DFT results

Q: What does r2SCAN ΔSCF on r2SCAN+rVV10 geometries give for a Ru atom (in C5H5Ru; bonded to 5 C, and to O and Ru of the surface) of the adsorbed product of the step RuCp2 → Ru(C5H5)* + C5H5* on Ru(0001)-p(2×2)-O (θ = 1/4, hcp sites) (adsorption density 0.99 nm⁻²) (remark: its lab check passed, but had no case like this; the product may have lower forms; less sure for a transition metal in a compound)?
A: The Ru 3d5/2 BE (vs. E_F, one-point calibration to experiment) is 279.73 eV, the ruthenium 3d5/2 core-electron binding energy shift (ΔCEBE) from the same level in the substrate is -0.27 eV, the initial-state part of BE(Ru 3d5/2) − BE(substrate Ru 3d5/2) is -0.62 eV and the final-state (screening) contribution to the Ru 3d5/2 binding energy shift from the substrate line is 0.35 eV.

Q: What does rev-vdW-DF2 give for the dissociation step acacH(ad) → acac(ad) + H(ad) on the Mo(321) facet (Hacac: acetylacetone (enol), acac: acetylacetonate) (remark: not checked against measurements)?
A: The ΔE_r (each adsorbed species calculated separately) is -1.27 eV.

Task: estimate the LDA on r2SCAN+rVV10 geometries result for a free-standing (0001) film of 4 cation layers cut from hexagonal (P-3m1) La2O3 (indexed on a 3.9 × 3.9 × 6.1 Å cell, at +2% biaxial strain, bare) (remark: not checked against measurements).
Answer: surface formation energy (mean of both faces, relative to the equally strained crystal) 1.0 J m⁻², energy relative to the bulk hexagonal (P-3m1) phase without strain 501 meV per cation, energy of the equally strained crystal that it was cut from relative to the bulk hexagonal (P-3m1) phase without strain 46.4 meV per cation and unsigned vacuum potential jump ΔV_vac between opposite faces 0.00 eV

Task: estimate the RPBE//rev-vdW-DF2 result for the reaction Ru(Me-amd)* → Ru* + Me-amd* on Ru/Si-terminated CsCl-type RuSi(110) (Me-amd: N,N'-dimethylacetamidinate) (remark: this method puts whole depositions too far uphill).
Answer: ΔE_r (each adsorbed species calculated separately) 0.45 eV

Task: estimate the DFT-r2SCAN result for an O atom (bonded to 2 In and 1 Ga; 2.60 Å from the defect) at an O vacancy holding one H (charge -1; as H on metal; the missing O was bonded to 3 In and 1 Zn; nearest metals In at 1.7 Å, In at 2.1 Å, In at 2.5 Å, In at 2.7 Å and Zn at 3.7 Å) in amorphous indium gallium zinc oxide with an atomic ratio of In:Ga:Zn = 3:1:2 (remark: such values missed their lab check; a learned potential made the glass; it may ionize in a larger cell; metals trap two of the electrons, and in HSE06 such forms are almost never as stable as charge +1).
Answer: electric quadrupole coupling constant C_Q of the O-17 nucleus 5.09 MHz and η (EFG) 0.24

Q: What does PBE0-D3(BJ)//ωB97X-D3(BJ) give for the gas-phase dissociative ionization e⁻ + NHEt → CH2=NH + CH3⁺ + 2 e⁻ (parent molecule: ethylaminyl radical) (remark: not checked against measurements)?
A: The 0 K thermochemical threshold energy is 11.05 eV.

Q: What does DFT-r2SCAN give for a Ga atom (bonded to 4 O; 3.35 Å from the defect) at interstitial H (charge -1; as H on metal; nearest metals Ga at 1.5 Å, Ga at 2.8 Å, Ga at 3.1 Å, Ga at 3.3 Å and In at 3.4 Å) in amorphous In-Ga mixed oxide with a molar In-to-Ga ratio of 1:5 (remark: not checked against measurements; a learned potential made the glass; usually not the lowest form at this charge; without the cell's charged background, about 0.2 eV higher per unit of positive charge; with the core hole its sign may differ)?
A: The Ga 1s binding energy shift in the initial-state approximation, relative to the Ga mean in the pristine film is 0.00 eV and the initial-state contribution to the Ga 1s binding energy shift, referenced to the same atom with no defect present is -0.01 eV.

Task: estimate the CCSD(T)//ωB97X-D3(BJ) result for the gas-phase dissociative ionization e⁻ + AlH(OH2) → Al(OH2)⁺ + H + 2 e⁻ (remark: not checked against measurements; a structure keeps a stray imaginary mode).
Answer: 0 K thermochemical threshold energy 8.20 eV